Within r²SCAN, Hf<sub>4</sub>CuSi<sub>4</sub> (hafnium copper silicide) (space group C2/m) is found to have a reflectance at 450 nm of 47 %, a reflectance at 550 nm of 49 %, a reflectance at 633 nm of 51 % and a reflectance at 650 nm of 51 %.